formula, space group, functional, result
Cu3(TeO3)2F2, C2/m, r²SCAN+U+rVV10, average Bader charge of Cu 1.30 e; average Bader charge of Te 2.35 e; average Bader charge of O -1.17 e; average Bader charge of F -0.78 e
Sr2Pt4AuSn3, "P-4m2, No. 115", r2SCAN meta-GGA, average volume per atom 22.8 Å³ per atom
ordered Rb0.2K0.8H, "C2/m, No. 12", r2SCAN meta-GGA, avg. Bader vol. (Rb) 31.1 Å^3; avg. Bader vol. (K) 24.4 Å^3; avg. Bader vol. (H) 21.3 Å^3
TlUO3, Pm-3m, HSE06 hybrid DFT, calculated minimum direct energy gap 3.64 eV
Ag2US3, "C2/m, No. 12", r2SCAN meta-GGA, avg. Bader vol. (Ag) 21.0 Å^3; avg. Bader vol. (U) 19.8 Å^3; avg. Bader vol. (S) 25.4 Å^3
YPd4Pt, C2/m, r2SCAN meta-GGA, elastic constant C11 235 GPa; elastic constant C12 119 GPa; elastic constant C13 113 GPa; elastic constant C22 228 GPa; elastic constant C23 118 GPa; elastic constant C33 266 GPa
Ti2Pd2Au, Cmcm, r2SCAN meta-GGA, imaginary part of the interband dielectric function at 0.5 eV 71; imaginary part of the interband dielectric function at 0.75 eV 33; imaginary part of the interband dielectric function at 1 eV 23; imaginary part of the interband dielectric function at 1.25 eV 23; imaginary part of the interband dielectric function at 1.5 eV 19; imaginary part of the interband dielectric function at 2 eV 20
LaYPt2Ge4, Immm, r2SCAN meta-GGA, average Bader charge of La 1.59 e; average Bader charge of Y 1.72 e; average Bader charge of Pt -1.30 e; average Bader charge of Ge -0.18 e